Calculated properties

crystal	system	theory	remark	result
the reaction Rh(EtCp)(cod)* → Rh(cyclo[CCH2CH2CHCHCH2CH2CH])(EtCp)* + H* on Rh(100)	cod: 1,5-cyclooctadiene	harmonic transition-state theory on rev-vdW-DF2	this method missed its lab check on barriers; the path may rise further; only an estimate, as no saddle converged; further bonds break past the saddle	log10 of the reactive sticking coefficient at 300 °C 0.0
O loss from adsorbed HCOOH to give CHOH* and O* on Ru(0001) after preadsorption of 1.3 C5H5 per nm²	1.59 nm² cell	harmonic transition-state theory on RPBE//rev-vdW-DF2	any barrier to entering the layer is left out	log10 of the probability of reaction per impinging gas molecule at 300 °C, provided the layer does not block it -12.4